Computed values

formula  space group  functional  shear modulus [GPa]  Young's modulus [GPa]  Poisson ratio  density [g/cm³]  hydrostatic bulk modulus [GPa]  universal anisotropy index
Pd2MoO6  P4_2/mnm  r²SCAN  71.2  191  0.34  6.70  193  2.7
Y2PtZn  Amm2  r²SCAN  23.1  63.5  0.37  8.02  83.8  1.2
CaFe5As3  P2_1/m  r²SCAN  56.0  142  0.27  6.62  104  0.32
Ta3NbGe2C2  P3m1  r²SCAN  112  288  0.28  11.8  220  1.0